formula	symmetry	theory	remark	top zone-centre optical mode [1/cm]
Al4PAs3	Amm2	r2SCAN	without LO-TO splitting	404